{"compound": "SnPt2SiS2", "space_group": "P21", "method": "HISS+SOC", "remark": "doubtful: it includes the strain energy of another functional's geometry", "E_mix (ref. PtSiS and PtSnS, both Pca21) [meV/atom]": 51.92}